At the r2SCAN+rVV10 level, the band of the symmetric N-H stretch of weakly hydrogen-bonded NH2 bonded to Si (2 modes per cell) at the reacting site before the step N-H* + SiMe2(NMe2)2 → N-SiMe2(NMe2)* + HNMe2 on β-Si3N4(0001) with 6.0 NH2 and 6.0 NH per nm² (1.5 nm² cell) (remark: such values missed their lab check in r2SCAN+rVV10; rough for a hydrogen-bonded group) shows a 0→1 transition wavenumber (Morse oscillator estimate) of 3339 cm-1.
At the r2SCAN+rVV10 level, the band of the O-H stretch of hydrogen-bonded OH bonded to Hf and Si (one mode per cell) at the reacting site before the step O-HfCl3* + N2H4 → O-HfCl2(NHNH2)* + HCl (earlier: HfCl4 binds at O-H and loses Cl as HCl) on alpha-cristobalite SiO2 (101) surface carrying 4.9 × 10¹⁴ single silanols/cm² (1.6 nm² cell) (remark: such values missed their lab check in r2SCAN+rVV10; rough for a hydrogen-bonded group) shows a 0→1 transition wavenumber (Morse oscillator estimate) of 3326 cm-1.